PdPt2Si4 [R-3m] was studied in mBEEF (remark: doubtful: it includes the strain energy of another functional's geometry), where its E_f equals -0.5 eV atom⁻¹.
MgAu2Al [Fm-3m] was studied in TM, where its E_f equals -0.4 eV atom⁻¹.
Rh2AuGe [Fm-3m] was studied in rSCAN, where its E_f equals -0.1 eV atom⁻¹.
Within GGA-PBEsol, CuAuSn6 [R-3] is found to have an E_f of 0.0 eV atom⁻¹.
Ba2PtAl [R3m] was studied in GGA-PBEsol, where its E_f equals -0.6 eV atom⁻¹.
Within GGA-PBEsol, La2Co4GeSb3 [P-4m2] is found to have an E_f of -0.6 eV atom⁻¹.
ordered HfVSi0.5Ge0.5 [I4mm] was studied in r²SCAN, where its E_f equals -0.7 eV atom⁻¹.
NbCu4 [R-3m] was studied in HSE06, where its E_f equals 0.1 eV atom⁻¹.